First-principles data

| Crystal | Space group | Functional | Result |
|---|---|---|---|
| mercury magnesium zinc sulfide (HgMgZnS$_{3}$) | Cm, No. 8 | HSE | mean interatomic distance between zinc and its 4 nearest neighbouring atoms 2.385 Å; mean interatomic distance between magnesium and its 4 nearest neighbouring atoms 2.462 Å |
| MgZnSiO$_{4}$ | Cmc2$_{1}$, No. 36 | HSE | mean interatomic distance between zinc and its 4 nearest neighbouring atoms 2.063 Å |
| ZnCdHg$_{2}$SeTe$_{3}$ | Pmm2, No. 25 | HSE | mean interatomic distance between zinc and its 4 nearest neighbouring atoms 2.619 Å |
| Mg$_{2}$Zn$_{3}$CdSe$_{4}$Te$_{2}$ | Cm, No. 8 | HSE | mean interatomic distance between zinc and its 4 nearest neighbouring atoms 2.540 Å; mean interatomic distance between cadmium and its 4 nearest neighbouring atoms 2.696 Å |